DFT results

r2SCAN run on rhombohedral Cd₅Se₃Te₂ (R3m), +0.75% uniaxial strain along [0001] finished: volume = 31.4 Å³ per atom
PBEsol run on tetragonal Nb₂MoRu₄Ag (P4/mmm) finished: density of states within about 0.2 eV of the Fermi level = 0.803 states/eV per atom, shear modulus (Hill average) = 66.06 GPa, Young's modulus (Hill average) = 182.1 GPa, elastic constant C11 = 350.8 GPa, elastic constant C12 = 156.2 GPa, elastic constant C13 = 237.2 GPa
HSE06 run on rhombohedral Ba₂NiLi (R3m) finished: lowest optical phonon at the zone centre (negative if imaginary) = 43.51 cm⁻¹
PBEsol run on orthorhombic Ti₃Mo (Immm) finished: density = 6.189 g/cm³, mean distance to the nearest neighbour = 2.623 Å, lattice constant a = 3.158 Å, lattice constant b = 4.534 Å, lattice constant c = 8.978 Å, mean distance from the Ti site to its 8 nearest neighbours = 2.794 Å
PBEsol run on PdNiIn (P4/nmm) finished: density of states within about 0.2 eV of the Fermi level = 0.593 states/eV per atom
HSE03 run on tetragonal Ag₂CdVTe₄ (I4̄2m) finished: net moment = 0.14 μB per atom
HSE06+BSE run on LaTaO4 (Cmc21), +2% uniaxial strain along [010] (remark: doubtful) finished: binding energy of the lowest direct exciton = 0.434 eV, refractive index at 589 nm with excitons = 2.238
PBEsol run on Pt2SeS (Fmmm), -1.5% uniaxial strain along [100] finished: energy relative to the unstrained cell = 1.788 meV/atom, uniaxial stress, positive in tension = -1.917 GPa
r2SCAN run on In4SiO8 (C2/m) (remark: without LO-TO splitting) finished: top optical phonon = 898 cm⁻¹
MACE-MPA-0 (machine-learned potential) run on orthorhombic Sn₅Ge₂Si₃ (Imm2), -0.8% biaxial strain in the (100) plane (remark: without LO-TO splitting) finished: top optical phonon = 361 cm⁻¹
PBEsol+DMFT run on tetragonal Ru₂Al₃ (I4/mmm) finished: theoretical band gap = 0.00 eV
r2SCAN+rVV10 run on rhombohedral InSb₃Se₄Te₂ (R3m) finished: energy of formation = -0.28 eV per atom
r2SCANh run on wurtzite ZnS (P63mc) finished: theoretical band gap = 3.46 eV [lab value: band gap 3.91 eV (2H, 2 K, gap at Gamma)]
TM run on trigonal NbHf₂SiC₄ (P3m1) (remark: doubtful: it includes the strain energy of another functional's geometry) finished: energy of formation = -0.08 eV per atom
PBEsol run on monoclinic SnSiGe₃O₉ (C2) finished: volume = 12.3 Å³ per atom
r2SCAN run on Ag4I3Cl (Pm-3m) (remark: doubtful: the cell and its end members may not have kept one structure) finished: energy of mixing from AgCl and AgI in the Fm-3m structure = 18.92 meV/atom